DFT results

| compound | space group | case | functional | remark | result |
|---|---|---|---|---|---|
| W₂MoReS₈ | P-6m2, No. 187 | under an applied pressure of 2 GPa | GFN1-xTB (tight binding) | doubtful: it relaxed to a cell whose proportions differ from the given one's by over 8% | atomic volume 16.7 Å³/atom |
| TaGe | F-43m | - | LAK | - | atomic volume 25.8 Å³/atom |
| HfOS | F-43m | - | PBE | - | theoretical band gap Eg 1.29 eV |
| wurtzite GaP | P6₃mc, No. 186 | +1.6% biaxial strain parallel to (10-10), zero out-of-plane strain | SevenNet-0 (machine-learned potential) | - | strain energy 5.474 meV per atom; half-trace of the in-plane stress tensor (compression negative) 2.554 GPa |
| Rb3K3NiO4 | P63mc | - | r2SCAN | - | net magnetic moment μ 0.18 μ_B/atom |
| ScInN₂ | C2/m, No. 12 | - | PBEsol | - | ΔHf -0.92 eV atom⁻¹ |
| Li₆Hf₂S₇ | C2/c, No. 15 | - | SevenNet-0 (machine-learned potential) | - | bulk modulus B0 45 GPa |
| ZnPbSe₂ | R-3m, No. 166 | - | PET-OMAD-S (machine-learned potential) | - | bulk modulus B0 62 GPa |
| GeBi₂Se₂Te₂ | - | 2D sheet, uniaxially strained in-plane by +2%, normal to a shortest lattice vector, remaining dimensions unchanged | PET-OMAD-S (machine-learned potential) | - | strain energy 1.589 meV per atom; uniaxial stress (tension positive) 1.162 N/m |
| GeSe | - | 2D sheet | HSE06@PBE | - | VBM depth below vacuum 4.39 eV |
| YAl₃O₆ | R3, No. 146 | - | PBE | - | conduction-band effective mass 0.46 mₑ |
| ZrTiSi₄ | F222, No. 22 | +1.5% shear deformation between [100] and [010] | PET-MAD-S 1.6 (machine-learned potential) | - | strain energy 0.683 meV per atom; shearing stress (τ) 0.994 GPa |
| Y₃TlZnP₄ | P-43m, No. 215 | +1.6% equibiaxial strain in (001) | PBE | - | theoretical band gap Eg 1.06 eV |
| MnFePtCo | Pmmm, No. 47 | -1% equibiaxial strain in (100) | PBEsol | - | lattice parameter a 3.617 Å; lattice parameter b 3.624 Å; c-axis length 7.246 Å; volumetric mass density 12.76 g/cm^3; average nearest-neighbor distance 2.560 Å; shortest Mn–neighbor distance in the first coordination shell 2.559 Å |
| SnSi₇ | Amm2, No. 38 | at the lattice parameters of GeSi₇ | PBEsol | - | average nearest-neighbor distance 2.333 Å; average distance from the Sn site to its 4 nearest neighbors 2.472 Å |
| MgAl2CGe | P3m1 | - | PBE | - | atomic volume 15.7 Å³/atom |